Calculated properties

Crystal	Space group	Case	Theory	Remark	Result
Ta2NbIn2Se6	No. 155	-	PBEsol	-	density of states N(E) averaged over approximately EF ± 0.4 eV 0.339 states/eV per atom; Hill-averaged shear modulus GH 34.38 GPa; Young's modulus E in the Hill approximation 85.42 GPa; C11 129.2 GPa; C12 32.51 GPa; C13 24.06 GPa
V4AgGaC2	No. 187	(11-20)-oriented surface, 4.3 Å film	HSE06	doubtful: it includes the strain energy of another functional's geometry	surface energy γ 2.4 J/m²
Cd5S4Se	No. 82	-	LDA	-	hole eff. mass (directional harmonic avg.) 0.192 mₑ
ZrTi3Ge2	No. 107	-	PBEsol	-	C33 283.6 GPa; C44 78.56 GPa; Poisson's ratio (Hill) 0.299